a C$_5$H$_{10}$ErNO$_8$(10$\bar{2}$) slab (P2$_1$, monoclinic) (H (out of HO) termination above H, O (out of 3 O), H$_2$N (out of H$_4$NO), a half layer of C, CH, H, H (out of CHO), O (out of HO$_2$), HO (out of HO$_2$), CO (out of CHO), a half layer of C, H$_2$O (out of H$_4$NO), 2 O (out of 3 O), Er, C, O (out of HO) and HO, from the bulk band edges) was studied in HSE06 hybrid DFT (remark: 4f levels left out), where its conduction band minimum below the vacuum level equals 1.1 eV.